DFT results

LDA gives a nanosheet of ordered W0.5Mo0.5Se2 (space group No. 51) (4L) an ionisation energy of 5.1 eV.

r2SCAN gives the (010) surface plane of ScAlGaN3 (space group No. 15) (d_slab = 9.3 Å) an ionisation energy of 4.3 eV.

PBE predicts that the (0001) surface plane of alpha-quartz SiO2 (space group No. 154) (d_slab = 5.5 Å) has an ionisation energy of 8.3 eV. In the lab, SiO2 (amorphous) shows an ionisation energy of 9.4 eV.

HSE06@PBE predicts that a sheet of SnO2 has an ionisation energy of 9.7 eV.

PBEsol gives a (001) film of ZrO2 (about 8 Å thick, with Ge for the outermost Zr) an ionisation energy of 7.0 eV.

PBE gives the (11-20) surface plane of CuPt-ordered In0.5Ga0.5As (space group No. 160) (d_slab = 8.4 Å) an ionisation energy of 4.9 eV.

HSE06@PBE predicts that the (110) surface plane of CsCl-type CsAu (space group No. 221) (d_slab = 6.2 Å) has an ionisation energy of 3.9 eV. In experiments on CsAu (Pm-3m), the ionisation energy is 4 eV (photoemission threshold).

PBEsol predicts that the (11-20) surface plane of CuPt-ordered GaP0.5As0.5 (d_slab = 11.8 Å) has an ionisation energy of 5.1 eV.

PBE+D3(BJ) gives a nanosheet of HfSnS4 (space group No. 12) (1 layer thick) an ionisation energy of 6.5 eV.

vdW-DF-cx gives a nanosheet of WMoTeSe3 an ionisation energy of 5.3 eV.

HSE06@PBE gives the (010) surface plane of ordered Sn0.25Si0.75 (space group No. 42) (9.6-Å-thick slab passivated with hydrogen) an ionisation energy of 4.8 eV.

PBEsol gives a nanosheet of PtS2 an ionisation energy of 6.3 eV.

PBE0@PBE gives a sheet of HPbOCl (space group C2/m) (2 layers) an ionisation energy of 7.0 eV.

PBE+D3(BJ) predicts that a nanosheet of SnSb2Te4 (biaxially strained in-plane by +1%) has an ionisation energy of 4.9 eV.

PBE gives the (100) surface of BaPbSn2O6 (space group I-42m) (11.7 Å film) an ionisation energy of 5.8 eV.

PBEsol gives the (111) surface plane of Cs2HfCl6 (space group No. 225) (d_slab = 5.9 Å) an ionisation energy of 6.9 eV.